According to r2SCAN+rVV10, rhombohedral Bi₃InTe₆ (No. 160) has an effective mass of electrons in the (001) plane of 0.22 m0 and an effective mass of electrons along the crystallographic c axis of 0.20 m0.
According to r2SCAN+rVV10, rhombohedral Cs₄PtP₂ (No. 166) has an effective mass of electrons in the (001) plane of 2.5 m0 and an effective mass of electrons along the crystallographic c axis of 0.98 m0.
According to r2SCAN+rVV10, monoclinic Hg₂As₃Cl (No. 15) has an effective mass of electrons at an angle of 9° to [101] of 0.29 m0, a me*[010] of 0.41 m0 and an effective mass of electrons at an angle of 11° to [101̄] of 0.86 m0.
According to r2SCAN+U, rhombohedral Mg₂FeSbO₆ (No. 146) has an effective mass of electrons in the (001) plane of 6.1 m0 and an effective mass of electrons along the crystallographic c axis of 7.2 m0.
According to DFT-r2SCAN, triclinic BaY₂Si₂O₇F₂ (No. 2) has an effective electron mass at 24° to the b* axis of 0.67 m0, a conduction-band effective mass at 25° from the a axis of 1.2 m0 and an electron effective mass in a direction tilted 7 degrees from the perpendicular to the ab plane of 3.0 m0.
At the r2SCAN+rVV10 level, Tl6TeS2 (P31m) shows an effective mass of electrons in the (001) plane of 0.77 m0 and an effective mass of electrons along the crystallographic c axis of 0.51 m0.
According to r2SCAN+U, rhombohedral W₂(PO₄)₃ (No. 148) has an effective mass of electrons in the (001) plane of 7.2 m0 and an effective mass of electrons along the crystallographic c axis of 36 m0.
At the r2SCAN+rVV10 level, Na3(NO3)(SO4)·H2O (P21/m) shows an electron effective mass along the a axis of 3.5 m0 and a me*[010] of 13 m0.